{"compound": "ordered Ga0.5Al0.5N", "space_group": "R-3m, #166", "method": "GGA-PBEsol", "cell volume per atom [Å3/atom]": 8.9}
{"compound": "YSc6InN8", "space_group": "C2/m, #12", "system": "ε_[001] = +0.8%, uniaxial", "method": "GGA-PBE", "cell volume per atom [Å3/atom]": 12.2}
{"compound": "In3Ga2P3As2", "space_group": "Imm2", "system": "+1.5% biaxial strain in the (010) plane", "method": "DFT-LDA", "cell volume per atom [Å3/atom]": 24.1}
{"compound": "Heusler Co2ZnGe", "method": "GGA-PBE", "cell volume per atom [Å3/atom]": 11.8}